{"compound": "the reaction MoO2Cl* → MoO2* + Cl* on Si-terminated Mo5Si3(110)", "method": "harmonic transition-state theory on r2SCAN+rVV10//rev-vdW-DF2", "remark": "the same calculation in rev-vdW-DF2 missed its lab check on barriers; the saddle is mainly another motion than the bond's breaking", "base-10 logarithm of the forward reaction rate constant in s⁻¹ at 200 °C": 4.4, "base-10 logarithm of the forward reaction rate constant in s⁻¹ at 300 °C": 6.0, "base-10 logarithm of the forward reaction rate constant in s⁻¹ at 400 °C": 7.1, "log10 of the reverse reaction rate per site in s⁻¹ at unit coverages and 300 °C": 5.3}
{"compound": "monoclinic HfO2", "space_group": "P21/c", "system": "Hf-site Co (Co(Hf)), charge +1, spin 1, about C1 symmetry, nucleus: O with 1 Co at 1.89 Å and 3 Hf at 2.18 to 2.30 Å, 1.89 Å from the atom with the most spin", "method": "HSE06", "remark": "a lower, rearranged state exists; the ground state is unsure", "site-projected net spin of p character (PAW sphere) [electrons]": -0.071}
{"compound": "Hf0.5Zr0.5O2 in the polar orthorhombic Pca2_1 structure with Y replacing 6.25% and Ti replacing 3.12% of the cations, charge-balanced by vacancies on 1.56% of the O sites", "system": "zero external stress, random alloy modelled by one Zr15Hf14Y2TiO63 SQS", "method": "r2SCAN+rVV10", "mean Bader net atomic charge on yttrium [e]": 2.25, "mean Bader net atomic charge on hafnium [e]": 2.73, "mean Bader net atomic charge on zirconium [e]": 2.69, "mean Bader net atomic charge on titanium [e]": 2.32, "mean Bader net atomic charge on oxygen [e]": -1.35}
{"compound": "α-cristobalite SiO2(101) with 4.9 single silanols per nm²", "system": "O atom (in C2H7HfO3Zn; bonded to H and Hf; accepting an H bond from O) of the adsorbed product of the step Hf-O-H* + ZnEt2 → Hf-O-ZnEt* + C2H6 (earlier: HfCl4 binds at O-H and loses Cl as HCl, then H2O replaces the grafted group's Cl with OH, releasing HCl (three times)), coverage 0.61 per nm²", "method": "PBEsol ΔSCF on r2SCAN+rVV10 geometries", "remark": "its lab check passed, but had no case like this; the product may have lower forms", "O 1s XPS binding energy referred to the vacuum level of the surface before adsorption and calibrated to a single measured peak [eV]": 537.75, "O 1s relative binding energy (substrate line set to zero) [eV]": -0.19}
{"compound": "bare (111) face of platinum", "system": "MoO2Cl2 adsorbed, 10 Pa gas pressure, 1.07 nm² cell", "method": "transition-state theory on optB88-vdW//r2SCAN+rVV10", "remark": "not checked against measurements; its electronic state is in doubt; the adsorbed molecule has a nearly broken bond", "log10(θ) at adsorption-desorption equilibrium for the intact molecule, 250 °C, reactions ignored": -2.8}
{"compound": "amorphous Ga2O3", "system": "O atom (bonded to 3 Ga; 4.00 Å from the defect) at interstitial H (charge -1; as H on metal; nearest metals Ga at 1.6 Å, Ga at 2.4 Å, Ga at 2.6 Å, Ga at 2.9 Å and Ga at 2.9 Å)", "method": "r2SCAN", "remark": "such values missed their lab check; a learned potential made the glass; the structure isn't a minimum in HSE06; usually not the lowest form at this charge", "C_Q (e²qQ/h) of ¹⁷O [MHz]": 6.15, "EFG asymmetry parameter η": 0.23}
{"compound": "an N vacancy near the interface of SiO2 on Si3N4", "system": "0.7 Å into the amorphous Si3N4 from interface 1, at a site bonded to 3 Si", "method": "HISS", "remark": "one site in one model; a metastable level in HSE06; the defect moves or rebonds away from this site; the same calculation in HSE06 missed its lab check", "+1/0 CTL referenced to the VBM of amorphous Si3N4 [eV]": 4.15}
{"compound": "ordered In0.75Al0.25As", "space_group": "P-43m", "system": "C interstitial (C(i)), ordered alloy, at the chemical-potential limit that minimizes the defect formation energy, μ_C = 0 eV referenced to the element", "method": "r2SCAN+rVV10 with HSE06 band edges", "remark": "a lower state may be missing; not checked against measurements", "defect formation energy of the +2 charge state for EF at the valence band edge [eV]": 3.77, "defect formation energy of the +1 charge state for EF at the valence band edge [eV]": 3.90, "defect formation energy of the 0 charge state for EF at the valence band edge [eV]": 4.53, "defect formation energy of the -1 charge state for EF at the valence band edge [eV]": 5.70, "defect formation energy of the -2 charge state for EF at the valence band edge [eV]": 7.53, "defect formation enthalpy with the Fermi energy at midgap [eV]": 4.41}